With r2SCAN, we obtain for Pt3Ga2As [Cmcm, no. 63] an enthalpy of formation of -0.58 eV atom⁻¹. With r2SCAN, we obtain for K2UO4 (potassium monouranate) [Pbam, no. 55] an enthalpy of formation of -2.84 eV atom⁻¹. Experiment gives K2UO4 (I4/mmm) a formation enthalpy of -1921.3 kJ/mol (298 K). Calculations on Sr2Rh5Si4 [Fmmm, no. 69] with r2SCAN yield an enthalpy of formation of -0.92 eV atom⁻¹. With r2SCAN, we obtain for FeNi2Ir3 [C2/m, no. 12] an enthalpy of formation of -0.05 eV atom⁻¹. Calculations on Na2BaPuBr8 [P2/m] with r2SCAN+rVV10 yield an enthalpy of formation of -1.82 eV atom⁻¹. With r2SCAN, we obtain for RbNa2NbO4 [I-42m, no. 121] an enthalpy of formation of -2.39 eV atom⁻¹. Calculations on SnWO4 (tin(II) tungstate) [P2_1/c, no. 14] with r2SCAN yield an enthalpy of formation of -2.00 eV atom⁻¹. As measured, SnWO4 (phase not stated) has a formation enthalpy of -1163 kJ/mol, or -2.009 eV/atom (298 K). With r2SCAN+rVV10, we obtain for Na7Al2Sb5 [P21/m] an enthalpy of formation of -0.51 eV atom⁻¹. Calculations on Ta5VW2 [I4/mmm, no. 139] with r2SCAN yield an enthalpy of formation of -0.03 eV atom⁻¹. With r2SCAN, we obtain for FeNi2Rh [I4/mmm, no. 139] an enthalpy of formation of -0.12 eV atom⁻¹. Calculations on protoamphibole Mg7Si8O22F2 with r2SCAN yield an enthalpy of formation of -3.12 eV atom⁻¹. With r2SCAN, we obtain for Sc3TiIr4 [P4/mmm, no. 123] an enthalpy of formation of -1.06 eV atom⁻¹. Calculations on Sr2Pd4GeSi3 [P-4m2] with r2SCAN yield an enthalpy of formation of -0.72 eV atom⁻¹. Calculations on Sr2Cu2Sn [C2/c, no. 15] with r2SCAN yield an enthalpy of formation of -0.33 eV atom⁻¹. Calculations on LaBiSnO6 [P-31c, no. 163] with r2SCAN yield an enthalpy of formation of -2.05 eV atom⁻¹. With r2SCAN, we obtain for Mg6Zn5 [C2/m] an enthalpy of formation of -0.05 eV atom⁻¹. Calculations on Ag3InCl6 [P21/c] with r2SCAN yield an enthalpy of formation of -0.93 eV atom⁻¹. With r2SCAN+U, we obtain for Sr2NbMoO6 [P2_1/c, no. 14] an enthalpy of formation of -3.03 eV atom⁻¹. Calculations on CaPdAsO6 [P312, no. 149] with r2SCAN yield an enthalpy of formation of -1.45 eV atom⁻¹. With r2SCAN, we obtain for Cs3TeO3F3 [R3, no. 146] an enthalpy of formation of -2.14 eV atom⁻¹. With r2SCAN+rVV10, we obtain for MgSn2Te4 [C2/m, no. 12] an enthalpy of formation of -0.42 eV atom⁻¹. Calculations on bartelkeite (PbFeGe3O7(OH)2·H2O) with r2SCAN+U yield an enthalpy of formation of -1.59 eV atom⁻¹. Calculations on Ca2Mn(BO3)2 [C2/m, no. 12] with r2SCAN+U yield an enthalpy of formation of -2.91 eV atom⁻¹. Calculations on BaLaAsO [Pmc21] with r2SCAN+rVV10 yield an enthalpy of formation of -2.31 eV atom⁻¹.